{"compound": "otherwise clean Si(001)-2×1", "system": "reaction CH3* → CH2* + H* (decomposition of an adsorbed fragment; the group's H moves to a surface Si atom that is bonded to its site, and its C atom bonds to a surface Si atom that is bonded to its site) at neighbouring atoms of two dimers in one row (Si-CH3 and Si-H), lateral cell size 2.36 nm²", "method": "transition-state theory on RPBE//r2SCAN+rVV10", "remark": "r2SCAN+rVV10 missed its lab check on barriers; a state with two lone dangling bonds may have a lower, spin-polarized form", "log_10 of the elementary rate constant k in s⁻¹ for passage over the barrier at T = 400 °C": -0.1, "log_10 of the elementary rate constant k in s⁻¹ for passage over the barrier at T = 600 °C": 2.9, "log_10 of the elementary rate constant k in s⁻¹ for passage over the barrier at T = 800 °C": 4.7, "log_10 of the elementary rate constant k in s⁻¹ for passage over the barrier at T = 1000 °C": 6.0}
{"compound": "the second transition state in the aqueous oxidation of the Si-H bond of Si(SiH3)F2-H (a cluster model of silicon) by H2O2 with HF", "system": "3 further explicit waters, etchant at 1 mol/L, its parts already together, multistep oxidation; at this point: H-O forms, Si-H breaks, O-O breaks and H transfer", "method": "B3LYP-D4/C-PCM", "Si–H distance to the leaving group [angstrom]": 1.558, "imaginary-mode frequency νi (magnitude) [1/cm]": 511}
{"compound": "gas-phase abstraction Ru(chd)(CO)3 + F → Ru(cyclo[CH2CHCHCHCHCH])(CO)3 + HF", "system": "chd: 1,3-cyclohexadiene", "method": "ωB97X-D3(BJ)", "molar reaction entropy ΔrS at T = 298 K and p = 1 bar [J/(mol K)]": 36.7, "zero-point vibrational energy contribution to the heat of reaction [kJ/mol]": -12.9}
{"compound": "single Mo adatom on the Al(111) surface alloy with 25 at.% Pd in the outermost layer", "method": "r2SCAN+rVV10", "remark": "the adatom is partly embedded, or the surface buckles under it; functionals disagree on its spin; the added element's arrangement is assumed", "ΔEex (exchange with a surface atom) [eV]": -1.958}
{"compound": "aqueous cleavage of the Ge-O bond of Ge(OH)3-OSiH3 (a cluster model of SiGe's oxide) by oxalic acid", "system": "associative attack at 1 molar etchant, with 3 more water molecules included explicitly", "method": "ωB97M-V/C-PCM//B3LYP-D4", "remark": "this method missed its lab check; the change with temperature is unreliable", "base-10 logarithm of the per-bond Eyring rate in s⁻¹ at 80 °C and an etchant concentration of 1 mol L⁻¹": 2.0}
{"compound": "β-silicon nitride", "system": "complex of a C substitutional on Si and a C substitutional on Si, global-minimum configuration found for each charge state", "method": "r²SCAN", "remark": "the pair may not be bound; its two charges lie on unlike sites or axes; not checked against measurements", "E(0/-2) - E_VBM [eV]": 2.63, "pressure dependence of the (0/-2) level above EV, d(ET − EV)/dP [meV/GPa]": 8, "pressure derivative of the (0/-2) level depth below the conduction-band minimum [meV/GPa]": 7}
{"compound": "single Y atom on Se-deficient freestanding monolayer 1T-PtSe₂, with a closest pair of Se atoms removed from the top and bottom surfaces", "method": "HSE06+rVV10 on r2SCAN+rVV10 geometries", "remark": "the same calculation in r2SCAN+rVV10 missed its lab check; a lower state that displaces an atom of the sheet isn't counted", "E_bind at the most favourable binding site, free-atom reference, positive when bound [eV]": 7.49, "relative energy of the deepest site (zero: adatom on pristine sheet) [eV]": -2.74}
{"compound": "Pca2₁ Hf₀.₅Zr₀.₅O₂ with 3.12% Sr on cation sites, compensated by vacancies on 1.56% of O sites", "system": "Zr₁₆Hf₁₅SrO₆₃ SQS (one configuration), (001) film strained biaxially by -3%, collective polarization reversal with role reversal of polar and spacer layers", "method": "r2SCAN+rVV10", "mean displacement of the anion sublattice relative to the cation sublattice [angstrom]": 0.579, "effective anion charge averaged over the switching path [e]": -2.07}
{"compound": "the reaction AlBrCl3* → AlBrCl2* + Cl* on Al-terminated D023-ZrAl3(110)", "method": "harmonic transition-state theory on r2SCAN+rVV10//rev-vdW-DF2", "remark": "the same calculation in rev-vdW-DF2 missed its lab check on barriers; only an estimate, as no saddle converged; a reactant or product has no intact minimum", "log10 of the backward rate constant in site⁻¹ s⁻¹ at 300 °C and unit coverages": 8.2}
{"compound": "an As dangling bond (backed by two Ga) near the interface of Al2O3 on As-terminated GaAs(001)", "system": "0.7 Å into the GaAs from interface 1, the upper As-terminated (001) face of GaAs against Al2O3, total charge +1, reaction: As-H → bare As + H in a nearby bond", "method": "r²SCAN", "remark": "one path at one site in one model; the bonds that change differ from those named; not checked against measurements", "energy of the initial state relative to the neutral passivated site alone and a hole at the valence edge of GaAs [eV]": 0.32, "final-state energy relative to the neutral passivated site and a hole at the GaAs valence-band maximum [eV]": 1.18}
{"compound": "aqueous cleavage of the Si-H bond of SiH(NH2)2-H (a cluster model of hydrogen-rich nitride or polysilazane) by F⁻", "system": "3 added explicit waters, c(etchant) = 1 mol/L, associative path instead of the lowest path located", "method": "ωB97M-V/C-PCM//B3LYP-D4", "remark": "this method missed its lab check", "ΔG‡(25 °C, largest rise from reactants or any earlier minimum) [kJ/mol]": 95.1}
{"compound": "GaN:Bi (P6₃mc) with [Bi] = 6.1×10²⁰ cm⁻³ (1.39% of N sites)", "system": "neutral dopants arranged periodically, fixed undoped r2SCAN cell, without spin-orbit interaction", "method": "TASK on r2SCAN geometries", "remark": "not checked against measurements", "calculated mean energy of the Bi p level in the gap above the valence band edge [eV]": 1.00, "calculated lower bound of the Bi p defect band in the gap, referenced to the VB edge [eV]": 0.90, "calculated E_top − E_VBM of the Bi p level in the gap [eV]": 1.11, "electron occupancy of the Bi p-derived defect level in the gap [%]": 100, "Bi-projected weight of the Bi p-derived gap state [%]": 34}
{"compound": "bare non-crystalline InGaZnO₄", "system": "F atom (bonded to C; F-C 1.33 Å; one of 3 alike) of intact adsorbed hexafluoroacetylacetone (enol), coverage 0.86 × 10¹⁴ cm⁻²", "method": "HSE06 ΔSCF on r2SCAN+rVV10 geometries", "remark": "not checked against measurements; one small patch, and a learned potential made the glass; at best metastable, as a reacted form is lower; a bond of the surface opens", "core-level F 1s binding-energy shift (relative to F bonded to C in gaseous Hhfac, F-C 1.35 Å) [eV]": -0.25}
{"compound": "beta-gallium oxide", "space_group": "No. 12", "system": "complex of a S substitutional on O and the Ga vacancy, with the Ga site 4-coordinated by O (⟨d⟩ = 1.84 Å) and the O site 3-coordinated by Ga (⟨d⟩ = 1.87 Å), net spin moment 1 μ_B at q = 0, 0 μ_B at q = -1", "method": "HISS", "remark": "the same atoms are lower as another defect; the host also self-traps holes; from an extrapolated curve; such barriers missed their lab check, and real ones can be far lower", "classical barrier to hole trapping by the defect in charge state -1, from configuration-coordinate curves [eV]": 1.44}
{"compound": "Co at the Ir(111)/TaN(0001) coincidence interface with N-terminated WC-type TaN", "system": "minimum-energy site, areal solute density 1/1.02 nm⁻², commensurate 16:13 surface cells, θ = 13.9°, ε(TaN) = 2.7%, 2.7%", "method": "r²SCAN", "remark": "an idealized interface, with no sites tried inside the TaN", "distance from the Co solute to the nearest N atom [angstrom]": 2.21, "distance from the Co solute to the nearest Ir atom [angstrom]": 2.53, "atoms-in-molecules (AIM) charge of the Co solute atom [e]": 0.73, "Hirshfeld-projected local moment on the Co impurity atom [Bohr magnetons]": 2.03, "Voronoi cell volume of the Co solute [Å^3]": 13.8}
{"compound": "AlN (aluminum nitride)", "space_group": "No. 216", "system": "oxygen replacing nitrogen at the intrinsic stacking fault on the (111) plane, net charge +1 e", "method": "PBEsol on rescaled r2SCAN geometries (VASP)", "remark": "not checked against measurements; uncertain by about 0.02 eV from the potential step across the fault", "dopant segregation energy at the site closest to the fault plane, taken from the side of the polar fault with the lower dopant energy, negative values meaning segregation is favored [eV]": 0.315, "dopant segregation energy at the most favorable site near the fault, taken from the side of the polar fault with the lower dopant energy, negative values meaning segregation is favored [eV]": 0.004}
{"compound": "gas-phase oxidative addition Rh(C2H4)Cp + HF → RhH(C2H4)CpF", "method": "transition-state theory with Eckart tunneling on ωB97M-V//ωB97X-D3(BJ)", "remark": "this method missed its lab check on rates; may be far slower at low pressure", "log₁₀ reaction probability per collision (100 °C, high-pressure limit)": -7.2, "log₁₀ reaction probability per collision (200 °C, high-pressure limit)": -6.5, "log₁₀ reaction probability per collision (300 °C, high-pressure limit)": -6.1, "log₁₀ reaction probability per collision (400 °C, high-pressure limit)": -5.7}
{"compound": "ZrO₂ + 6.25 at.% In (cation basis), orthorhombic Pbca, antipolar, with 1.56% of O sites empty to balance the dopant charge", "system": "εxx = εyy = -2% referred to the polar phase's (111) plane, this phase's own lowest-energy orientation, one SQS realization, Zr₃₀In₂O₆₃", "method": "r2SCAN+rVV10", "average QTAIM atomic charge of In [e]": 2.01, "average QTAIM atomic charge of Zr [e]": 2.68, "average QTAIM atomic charge of O [e]": -1.34}
{"compound": "amorphous indium-zinc oxide (2:1 In:Zn)", "system": "In atom (with a share of the trapped electrons; neighbours O at 2.12, 2.19, 2.23 and 2.30 Å; nearest metal In at 2.84 Å; 4.78 Å from the defect) at an O vacancy holding one H (charge -1; as H on metal; the missing O was bonded to 4 In; nearest metals In at 2.0 Å, In at 2.2 Å, In at 2.3 Å, In at 2.6 Å and Zn at 3.5 Å)", "method": "HSE06 on r2SCAN geometries", "remark": "such values missed their lab check, which had only other elements; a learned potential made the glass; it may ionize in a larger cell; metals trap two of the electrons, and in HSE06 such forms are almost never as stable as charge +1", "QCC C_Q for In-115 [MHz]": -225, "EFG tensor asymmetry": 0.08}
{"compound": "W(110) + 0.5 ML O (3-fold hollow, 2×1)", "system": "recoil ejection of W from the surface, kick along the outward normal to W, 10 W-W and 2 W-O bonds to the surface, 1.14 Å below the highest atom, 1.13 nm² cell at 0 K", "method": "r²SCAN", "remark": "this method missed its lab check on differences between elements' cohesive energies; the free atom's calculated spin isn't the real one's", "single-point removal energy of neutral W with no geometry optimization [eV]": 11.38}
{"compound": "cyclo[CH₂CHCHCH₂CHCHCHCH]* → cyclo[CCH₂CHCHCHCHCH₂CH]* + H* on Al/Cu-terminated θ-CuAl₂(101)", "method": "RPBE//rev-vdW-DF2", "remark": "not checked against measurements; the surface itself rearranges", "surface reaction energy ΔE, each adsorbate in its own cell [eV]": 0.13}
{"compound": "a free-standing (011) film of 6 cation layers cut from polar orthorhombic (Pca21) HfO2", "system": "polar axis c, with 1 × (OH⁻ added on the positive face and H⁺ added on the negative face) per 37 Å² cell", "method": "r2SCAN+rVV10", "remark": "not checked against measurements; the bare film is only metastable; sensitive to the arrangement of H", "change in ionization potential relative to the bare film (from the bulk VBM, averaged over both surfaces) [eV]": 0.19}
{"compound": "wet-etch step in which aqueous F⁻ breaks the Zr-N bond of ZrF₃-NH₂ (a surface cluster model of surface-oxidized zirconium nitride)", "system": "plus 3 explicit H2O, etchant conc. 1 M, route beginning with attachment of the incoming group to the metal", "method": "LC-ωPBE-D3(BJ)/SMD//B3LYP-D4", "remark": "this method missed its lab check; the change with temperature is unreliable; the metal has fewer neighbors than in many solids, so may react far more easily than its film; the metal may hold too few waters; ωB97M-V's barriers on metals are below measured ones", "base-10 logarithm of the per-bond Eyring rate in s⁻¹ at 80 °C and an etchant concentration of 1 mol L⁻¹": 4.7}
{"compound": "initially bare rutile TiO2(110), after replacing 0.9 O per nm² by S", "system": "reaction O(surface) + 1/2 S2(g) → S(surface) + 1/2 O2(g), A = 1.15 nm² per surface cell", "method": "RPBE//r2SCAN+rVV10", "remark": "not checked against measurements; sensitive to the slab's thickness", "coverage-averaged reaction energy, 0 → this coverage [eV]": 2.38}
{"compound": "freestanding ZrO₂ membrane with (101) faces and 6 cation layers, derived from the tetragonal P42/nmc polymorph", "system": "1 Ta on Zr sites and 1 N on O sites per 45 Å² cell, outermost cation layer, unterminated, Miller indices referred to a 3.6 × 3.6 × 5.2 Å cell", "method": "one-shot HSE06 on r2SCAN+rVV10 orbitals and geometries", "remark": "not checked against measurements", "solution energy, taking up monoclinic TaON and giving off monoclinic ZrO₂ [eV per Ta]": 0.372}
{"compound": "zinc cluster containing 6 atoms, supported on cobalt(0001)", "system": "before reaction with the surface", "method": "r2SCAN+rVV10", "remark": "this method missed its lab check; a larger cell may hold a lower, longer shape", "heaped or upright minus flat-lying energy difference [eV]": 0.20}
{"compound": "a-In–Ga–Zn–O with cation ratio In:Ga:Zn = 1:1:2", "system": "O atom (bonded to 2 Ga and 1 Zn; 3.55 Å from the defect) at an O vacancy holding two H (charge +2; as one H on metal and a hydroxyl; the missing O was bonded to 2 In and 2 Zn; nearest metals Zn at 1.9 Å, In at 2.2 Å, In at 2.5 Å, Zn at 2.6 Å and Ga at 3.3 Å)", "method": "r²SCAN", "remark": "not checked against measurements; a learned potential made the glass; without the cell's charged background, about 0.2 eV higher per unit of positive charge; with the core hole its sign may differ", "O 1s binding energy shift in the initial-state approximation, relative to the O mean in the pristine film [eV]": 0.04, "ΔEB(O 1s, initial state) with respect to the same site in the defect-free cell [eV]": 0.14}
{"compound": "ZrO₂ (zirconia)", "space_group": "No. 137", "system": "cleavage along the (100) plane, tetragonal structure, cut between atomic planes 1.80 Å apart, mixed Zr–O termination on both sides", "method": "r²SCAN", "remark": "on a k-mesh that may miss the band edges", "calculated Eg with the two halves rigidly pulled apart by 0.15 Å [eV]": 4.41, "calculated Eg with the two halves rigidly pulled apart by 0.3 Å [eV]": 4.19, "calculated Eg with the two halves rigidly pulled apart by 0.45 Å [eV]": 4.00, "calculated Eg with the two halves rigidly pulled apart by 0.49 Å [eV]": 3.96, "calculated Eg with the two halves rigidly pulled apart by 0.6 Å [eV]": 3.84, "calculated Eg with the two halves rigidly pulled apart by 0.8 Å [eV]": 3.68}
{"compound": "reactant complex (RC) for IrCl(CO)₃ + (CH₃)₂NNH₂ → Ir(CH₃N(CH₃)NH)(CO)₃ + HCl (protolysis, gas phase)", "system": "2S+1 = 1", "method": "ωB97X-D3(BJ)", "S − ΣS(free reactants) at 298 K, 1 bar [J/(mol K)]": -180.4, "overall charge on the first reactant's atoms by Hirshfeld (stockholder) partitioning [e]": -0.13}
{"compound": "reaction Ir(CH2CHCHCH2)(Cp)* → Ir(CH2CHCCH2)(Cp)* + H* on Ir(211) precovered with 1.6 (Cp) per nm²", "system": "lateral cell area: 1.82 nm²", "method": "r2SCAN+rVV10//rev-vdW-DF2", "remark": "the same calculation in rev-vdW-DF2 missed its lab check on clean surfaces' barriers; the clean surface was searched harder than the layer; it binds differently on the clean surface", "transition-state energy relative to that on the clean surface, both referenced to the gas phase [eV]": 1.38}
{"compound": "gas-phase ion-pair formation e⁻ + CrCp(NH2) → Cr(NH2)⁺ + Cp⁻ + e⁻", "method": "CCSD(T)//ωB97X-D3(BJ)", "remark": "not checked against measurements", "reaction threshold energy from thermochemistry at 0 K [eV]": 8.92}
{"compound": "amorphous In-Ga oxide (In:Ga = 2:1)", "system": "O atom (bonded to 1 In and 2 Ga at 1.86 to 2.22 Å), defect-free, quenched sample 8", "method": "r2SCAN with semicore states", "remark": "such values missed their lab check; a learned potential made the glass", "¹⁷O QCC (C_Q) [MHz]": 4.92}